With rVV10, we obtain for InYAl2N4 (P-42m) a V/N of 14 A^3/atom.
Calculations on perovskite KCoF3 (Pm-3m) with PBEsol (remark: not the ground state) yield a D(E) averaged from about 0.2 eV below to about 0.2 eV above E_F of 0.908 states/eV per atom, a spin polarization near E_F of -99.86 % and a maximum spin magnetic moment on a single atom of 2.691 μB. In the lab, it shows an ordered moment of 3.3 μB (perovskite, for Co).
Calculations on BiTaSe4 (P-6m2) with PBE+D3(BJ) yield a D(E) averaged from about 0.2 eV below to about 0.2 eV above E_F of 0.738 states/eV per atom.
Calculations on VNbAs2Cl2 (P2/m) with HSE06 yield a calculated band-gap energy of 0.0 eV.